compound, space group, method, result
Zr₃Cu₃C, "Fd3̄m, No. 227", r²SCAN, zirconium 4d occupation number per atom 3.0; centroid of the occupied Zr 4d PDOS (EF = 0) -2.40 eV; copper 3d occupation number per atom 9.7; centroid of the occupied Cu 3d PDOS (EF = 0) -3.16 eV; carbon 2p occupation number per atom 3.3; centroid of the occupied C 2p PDOS (EF = 0) -3.42 eV
C3H7MgNO7, P212121, r²SCAN+rVV10, oxygen 2p occupation number per atom 4.8; occupied O 2p band center relative to the valence band maximum -2.91 eV
Cd₃In₂Se₆, "R3, No. 146", r²SCAN+rVV10, cadmium 4d occupation number per atom 10; occupied Cd 4d band center relative to the valence band maximum -7.79 eV; indium 5s occupation number per atom 1.0; occupied In 5s band center relative to the valence band maximum -5.94 eV; indium 5p occupation number per atom 1.6; selenium 4p occupation number per atom 4.8
CaAgBi, "P6₃mc, No. 186", r²SCAN+rVV10, silver 4d occupation number per atom 9.9; occupied Ag 4d band center relative to the valence band maximum -5.60 eV; bismuth 6s occupation number per atom 1.8; occupied Bi 6s band center relative to the valence band maximum -11.69 eV; bismuth 6p occupation number per atom 4.5; occupied Bi 6p band center relative to the valence band maximum -2.98 eV
Ag₃(NO₃)₂(SCN), "P1̄, No. 2", r²SCAN, sulfur 3p occupation number per atom 4.3; occupied S 3p band center relative to the valence band maximum -3.90 eV; oxygen 2p occupation number per atom 4.5; occupied O 2p band center relative to the valence band maximum -4.38 eV
Nb₅O₉, "P1̄, No. 2", r²SCAN, niobium 4d occupation number per atom 3.0; centroid of the occupied Nb 4d PDOS (EF = 0) -4.82 eV; oxygen 2p occupation number per atom 4.9; centroid of the occupied O 2p PDOS (EF = 0) -6.16 eV
C₈H₂₄Cl₂N₂Si₄, "P2₁/c, No. 14", r²SCAN+rVV10, nitrogen 2p occupation number per atom 4.6; occupied N 2p band center relative to the valence band maximum -2.77 eV; hydrogen 1s occupation number per atom 0.7; occupied H 1s band center relative to the valence band maximum -5.00 eV; silicon 3p occupation number per atom 1.4; occupied Si 3p band center relative to the valence band maximum -3.84 eV
CuNb₂Te₄, "Pm, No. 6", r²SCAN, copper 3d occupation number per atom 9.8; centroid of the occupied Cu 3d PDOS (EF = 0) -2.70 eV; niobium 4d occupation number per atom 4.3; centroid of the occupied Nb 4d PDOS (EF = 0) -2.18 eV; tellurium 5s occupation number per atom 1.8; centroid of the occupied Te 5s PDOS (EF = 0) -11.46 eV
Ra2YNbO6, Fm-3m, r²SCAN, yttrium 4d occupation number per atom 1.3; occupied Y 4d band center relative to the valence band maximum -2.28 eV; niobium 4d occupation number per atom 2.6; occupied Nb 4d band center relative to the valence band maximum -3.06 eV; oxygen 2p occupation number per atom 5.1; occupied O 2p band center relative to the valence band maximum -1.56 eV
MgRh₃, "Imm2, No. 44", r²SCAN, rhodium 4d occupation number per atom 8.4; centroid of the occupied Rh 4d PDOS (EF = 0) -2.77 eV
Ba₄CaZr₅O₁₅, "P4/m, No. 83", r²SCAN, barium 5p occupation number per atom 5.9; occupied Ba 5p band center relative to the valence band maximum -10.69 eV; zirconium 4d occupation number per atom 1.8; occupied Zr 4d band center relative to the valence band maximum -2.80 eV; oxygen 2p occupation number per atom 5.1; occupied O 2p band center relative to the valence band maximum -1.71 eV
Hf₂FeCo, "P4/mmm, No. 123", r²SCAN, hafnium 5d occupation number per atom 3.1; centroid of the occupied Hf 5d PDOS (EF = 0) -2.40 eV; iron 3d occupation number per atom 6.9; centroid of the occupied Fe 3d PDOS (EF = 0) -1.52 eV; cobalt 3d occupation number per atom 7.8; centroid of the occupied Co 3d PDOS (EF = 0) -2.31 eV
Cu3P11, Cm, r²SCAN, copper 3d occupation number per atom 9.7; occupied Cu 3d band center relative to the valence band maximum -2.92 eV; phosphorus 3p occupation number per atom 3.5; occupied P 3p band center relative to the valence band maximum -4.83 eV
La₂Au₄Ga₃Sn, "P4̄m2, No. 115", r²SCAN, gallium 4s occupation number per atom 1.3; centroid of the occupied Ga 4s PDOS (EF = 0) -6.48 eV; gallium 4p occupation number per atom 2.4; centroid of the occupied Ga 4p PDOS (EF = 0) -3.03 eV; tin 5s occupation number per atom 1.4; centroid of the occupied Sn 5s PDOS (EF = 0) -7.74 eV
In₂TiO₅, "Cmcm, No. 63", r²SCAN, indium 5s occupation number per atom 0.5; occupied In 5s band center relative to the valence band maximum -4.74 eV; indium 5p occupation number per atom 0.7; occupied In 5p band center relative to the valence band maximum -3.03 eV; titanium 3d occupation number per atom 1.9; occupied Ti 3d band center relative to the valence band maximum -2.83 eV
CsCl₄, "P2₁/c, No. 14", r²SCAN+rVV10, cesium 5p occupation number per atom 6.0; occupied Cs 5p band center relative to the valence band maximum -6.07 eV; chlorine 3p occupation number per atom 5.2; occupied Cl 3p band center relative to the valence band maximum -1.81 eV
HTeO₃, "Pna2₁, No. 33", r²SCAN+rVV10, oxygen 2p occupation number per atom 5.0; occupied O 2p band center relative to the valence band maximum -3.17 eV
ordered Zr₀.₇₅Ti₀.₂₅, "P6₃/mmc, No. 194", r²SCAN, zirconium 4d occupation number per atom 3.2; centroid of the occupied Zr 4d PDOS (EF = 0) -1.59 eV; titanium 3d occupation number per atom 2.7; centroid of the occupied Ti 3d PDOS (EF = 0) -1.31 eV
BaRhP, "P2₁3, No. 198", r²SCAN, barium 5p occupation number per atom 6.0; centroid of the occupied Ba 5p PDOS (EF = 0) -13.43 eV; rhodium 4d occupation number per atom 8.6; centroid of the occupied Rh 4d PDOS (EF = 0) -2.41 eV; phosphorus 3p occupation number per atom 4.0; centroid of the occupied P 3p PDOS (EF = 0) -3.43 eV
LaBS3, P21/m, r²SCAN, lanthanum 5d occupation number per atom 1.6; lanthanum 4f occupation number per atom 0.2; occupied La 4f band center relative to the valence band maximum -1.47 eV; boron 2p occupation number per atom 2.3; sulfur 3p occupation number per atom 4.5; occupied S 3p band center relative to the valence band maximum -2.53 eV
Sc8InGa2, Immm, r²SCAN, gallium 4s occupation number per atom 1.3; centroid of the occupied Ga 4s PDOS (EF = 0) -6.54 eV; gallium 4p occupation number per atom 2.9; centroid of the occupied Ga 4p PDOS (EF = 0) -2.00 eV
C₂₄H₂₄CuN₆O₁₄S₂, "P1̄, No. 2", r²SCAN+rVV10, carbon 2p occupation number per atom 2.4; occupied C 2p band center relative to the valence band maximum -5.63 eV; oxygen 2p occupation number per atom 4.6; occupied O 2p band center relative to the valence band maximum -4.36 eV; sulfur 3p occupation number per atom 3.9; occupied S 3p band center relative to the valence band maximum -3.89 eV
ZnSc₅Se₄, "I4/m, No. 87", r²SCAN, zinc 3d occupation number per atom 9.9; centroid of the occupied Zn 3d PDOS (EF = 0) -7.23 eV; scandium 3d occupation number per atom 2.0; centroid of the occupied Sc 3d PDOS (EF = 0) -2.61 eV; selenium 4p occupation number per atom 4.8; centroid of the occupied Se 4p PDOS (EF = 0) -4.90 eV
HfNbAs, "Pnma, No. 62", r²SCAN, arsenic 4p occupation number per atom 3.6; centroid of the occupied As 4p PDOS (EF = 0) -4.91 eV